Simulation summary

r2SCAN run on NaCuSe2 (Pnnm) finished: shear elastic modulus = 14 GPa, Young's modulus of elasticity = 37 GPa
r2SCAN run on tetragonal Sr2CuO4 (I4/mmm, tetragonal) finished: bulk modulus K = 121 GPa
r2SCAN run on CaBe2Ge2-type BaPt2As2 (111) finished: work function φ = 3.68 eV
r2SCAN+rVV10 run on Cs2RbYBr6 (Fm-3m) finished: heat of formation = -2.09 eV atom⁻¹
r2SCAN run on Sr4GeBr4 (C2/m) finished: heat of formation = -1.85 eV atom⁻¹
r2SCAN+U run on CaFeAs2O7 (P21/c) finished: magnetic moment per atom = 0.00 μB per atom
r2SCAN run on orthorhombic TaFeAs (Pnma, orthorhombic) finished: bulk modulus K = 158 GPa
r2SCAN run on half-Heusler yttrium platinum bismuthide finished: shear elastic modulus = 46 GPa, Young's modulus of elasticity = 120 GPa
r2SCAN+rVV10 run on orthorhombic Th3B2N3 (Cmmm, orthorhombic) finished: volume per atom = 14.4 Å³ per atom
r2SCAN run on rhombohedral InAsO3 (R3m, rhombohedral) finished: heat of formation = -1.52 eV atom⁻¹
r2SCAN run on monoclinic Hf5NbC6 (C2/m, monoclinic) finished: heat of formation = -1.03 eV atom⁻¹
r2SCAN run on trigonal Hf2Zr2O (P-3m1, trigonal) finished: heat of formation = -1.11 eV atom⁻¹